| Formula | Space group | Functional | Result |
|---|---|---|---|
| silver hexafluorotitanate (Ag2TiF6) | P-31m | r2SCAN | electron density of states mass 18 m_e; effective density of conduction states at 300 K 1.9e+21 per cm³; distance to the next conduction band 0.00 eV; hole mass 9.2 m_e; hole density of states mass 12 m_e; effective density of valence states at 300 K 1e+21 per cm³ |
| beta-PbAlO(BO3) | - | r2SCAN | electron density of states mass 0.71 m_e; effective density of conduction states at 300 K 1.5e+19 per cm³; distance to the next conduction band 0.44 eV; hole mass 1.3 m_e; hole density of states mass 1.4 m_e; effective density of valence states at 300 K 4.2e+19 per cm³ |
| TiVO4 | C2/m | r²SCAN+U | electron density of states mass 13 m_e; effective density of conduction states at 300 K 1.2e+21 per cm³; distance to the next conduction band of its spin 0.01 eV; distance to the conduction bottom of the other spin 0.36 eV; hole mass 4.5 m_e; hole density of states mass 5.7 m_e |
| Rb4GeSiSe6 | Cm | r²SCAN+rVV10 | electron density of states mass 1.3 m_e; effective density of conduction states at 300 K 3.5e+19 per cm³; distance to the next conduction band 0.98 eV; hole mass 2.2 m_e; hole density of states mass 2.1 m_e; effective density of valence states at 300 K 7.5e+19 per cm³ |
| Ca2Hf3S8 | C2/m | r2SCAN | electron density of states mass 1.2 m_e; effective density of conduction states at 300 K 3.5e+19 per cm³; distance to the next conduction band 0.10 eV; hole mass 1.2 m_e; hole density of states mass 3.8 m_e; effective density of valence states at 300 K 1.9e+20 per cm³ |
| InPaBr6 | C2/m | r²SCAN+rVV10 | electron density of states mass 34 m_e; effective density of conduction states at 300 K 4.9e+21 per cm³; distance to the next conduction band 0.12 eV; hole mass 1.0 m_e; hole mass within layers 0.69 m_e; hole density of states mass 2.0 m_e |
| C28H34CdN6O10 | P-1 | r²SCAN+rVV10 | electron density of states mass 11 m_e; effective density of conduction states at 300 K 9.6e+20 per cm³; distance to the next conduction band 0.07 eV; hole mass 16 m_e; hole density of states mass 13 m_e; effective density of valence states at 300 K 1.2e+21 per cm³ |
| K2NiF4-type cesium tetrachlorocadmate | I4/mmm | r²SCAN+rVV10 | electron density of states mass 0.53 m_e; effective density of conduction states at 300 K 9.7e+18 per cm³; distance to the next conduction band 2.08 eV; hole mass 1.5 m_e; hole density of states mass 3.2 m_e; effective density of valence states at 300 K 1.4e+20 per cm³ |
| Y4MgS7 | Cm | r2SCAN | electron density of states mass 0.81 m_e; effective density of conduction states at 300 K 1.8e+19 per cm³; distance to the next conduction band 0.53 eV; hole mass 0.77 m_e; hole density of states mass 1.0 m_e; effective density of valence states at 300 K 2.6e+19 per cm³ |
| KMnPuTe3 | P21/m | r²SCAN+rVV10 | electron density of states mass 6.9 m_e; effective density of conduction states at 300 K 4.5e+20 per cm³; distance to the next conduction band of its spin 0.05 eV; distance to the conduction bottom of the other spin 0.69 eV; hole mass 1.9 m_e; hole density of states mass 4.0 m_e |
| CsAgCu2S2 | C2/m | r²SCAN+rVV10 | electron density of states mass 1.0 m_e; effective density of conduction states at 300 K 2.7e+19 per cm³; distance to the next conduction band 1.07 eV; hole mass 0.78 m_e; hole density of states mass 0.94 m_e; effective density of valence states at 300 K 2.3e+19 per cm³ |
| RbCuCdO2 | P2/c | r2SCAN | electron density of states mass 1.0 m_e; effective density of conduction states at 300 K 2.5e+19 per cm³; distance to the next conduction band 1.48 eV; hole mass 2.4 m_e; hole density of states mass 2.7 m_e; effective density of valence states at 300 K 1.1e+20 per cm³ |
| BaCo2Si2O7 | C2/c | r²SCAN+U | electron density of states mass 14 m_e; effective density of conduction states at 300 K 1.2e+21 per cm³; distance to the next conduction band of its spin 0.00 eV; distance to the conduction bottom of the other spin 0.14 eV; hole mass 11 m_e; hole density of states mass 7.0 m_e |
| SrInAlS4 | Cmcm | r²SCAN+rVV10 | electron density of states mass 0.33 m_e; effective density of conduction states at 300 K 4.7e+18 per cm³; distance to the next conduction band 0.66 eV; hole mass 1.5 m_e; hole density of states mass 2.9 m_e; effective density of valence states at 300 K 1.3e+20 per cm³ |
| Na2Cu(NO3)4 | P2_1/c | r2SCAN | electron density of states mass 15 m_e; effective density of conduction states at 300 K 1.5e+21 per cm³; distance to the next conduction band of its spin 0.00 eV; distance to the conduction bottom of the other spin 1.67 eV; hole mass 26 m_e; hole density of states mass 9.5 m_e |
| Li11Nb12O36 | P1 | r2SCAN | electron density of states mass 2.0 m_e; effective density of conduction states at 300 K 7.2e+19 per cm³; distance to the next conduction band of its spin 2.47 eV; distance to the conduction bottom of the other spin 2.51 eV; hole mass 9.3 m_e; hole density of states mass 3.4 m_e |
| C14H7F4NO | P-1 | r²SCAN+rVV10 | electron density of states mass 23 m_e; effective density of conduction states at 300 K 2.8e+21 per cm³; distance to the next conduction band 0.18 eV; hole density of states mass 21 m_e; effective density of valence states at 300 K 2.4e+21 per cm³; distance to the next valence band 0.08 eV |
| MgCoCl4·8H2O | P-1 | r²SCAN+U+rVV10 | electron density of states mass 24 m_e; effective density of conduction states at 300 K 3e+21 per cm³; distance to the next conduction band of its spin 0.78 eV; hole mass 28 m_e; hole density of states mass 14 m_e; effective density of valence states at 300 K 1.3e+21 per cm³ |
| Ba3Fe2WO9 | P-3m1 | r²SCAN+U | electron density of states mass 5.5 m_e; effective density of conduction states at 300 K 3.2e+20 per cm³; distance to the next conduction band of its spin 0.05 eV; hole mass 1.5 m_e; hole density of states mass 4.3 m_e; effective density of valence states at 300 K 2.2e+20 per cm³ |
| Dy3O4Br | Cmcm | r2SCAN | electron density of states mass 0.42 m_e; effective density of conduction states at 300 K 6.9e+18 per cm³; distance to the next conduction band 0.61 eV; hole mass 2.4 m_e; hole density of states mass 2.5 m_e; effective density of valence states at 300 K 9.7e+19 per cm³ |
| PmTmCl3 | C2/m | r²SCAN+rVV10 | electron density of states mass 4.9 m_e; effective density of conduction states at 300 K 2.7e+20 per cm³; distance to the next conduction band 0.01 eV; hole mass 2.1 m_e; hole density of states mass 4.8 m_e; effective density of valence states at 300 K 2.6e+20 per cm³ |
| Ca4N2HBr | R-3m | r2SCAN | electron density of states mass 2.1 m_e; effective density of conduction states at 300 K 7.5e+19 per cm³; distance to the next conduction band 0.28 eV; hole mass 6.8 m_e; hole density of states mass 25 m_e; effective density of valence states at 300 K 3.1e+21 per cm³ |
| ZnIn2SnCl6 | P1 | r²SCAN+rVV10 | electron density of states mass 3.0 m_e; effective density of conduction states at 300 K 1.3e+20 per cm³; distance to the next conduction band 0.23 eV; hole mass 2.2 m_e; hole density of states mass 4.6 m_e; effective density of valence states at 300 K 2.5e+20 per cm³ |
| Li3Sc3TcO8 | R-3m | r2SCAN | electron density of states mass 3.7 m_e; effective density of conduction states at 300 K 1.8e+20 per cm³; distance to the next conduction band of its spin 0.10 eV; hole mass 3.2 m_e; hole density of states mass 4.5 m_e; effective density of valence states at 300 K 2.4e+20 per cm³ |